Within PET-OMat-S+D3(BJ) (machine-learned potential), ordered In₀.₅Ga₀.₅Se (P6̄m2) (remark: without LO-TO splitting) is found to have a top optical phonon of 286 cm⁻¹.
the lead strontium zirconium oxide PbSrZr₂O₆ (Amm2) was studied in PBEsol, where its volume equals 14.3 Å³ per atom.